| compound | space group | theory | result |
|---|---|---|---|
| RuP$_3$O$_9$ | P$\bar{1}$, no. 2 | HSE06 | theoretical direct gap E$_g$^dir 2.64 eV |
| MgCd$_2$TeO$_6$ | P2$_1$/c, no. 14 | HSE06 | theoretical direct gap E$_g$^dir 3.35 eV; theoretical energy gap including spin-orbit interaction 3.35 eV; theoretical min. direct gap (incl. SOC) 3.35 eV |